Computed values

α-cristobalite SiO2(101) with 4.9 single silanols per nm², adsorbed product of the step O-Sn(NMe2)3* → O-SnH(NMe2)2* + MeN=CH2 (earlier: Sn(NMe2)4 binds at O-H and loses NMe2 as HNMe2), coverage 0.61 per nm² | r2SCAN on r2SCAN+rVV10 geometries (remark: the product may have lower forms) | shift of the vacuum level by the adsorbate (relative to the adsorbate-free surface): -1.02 eV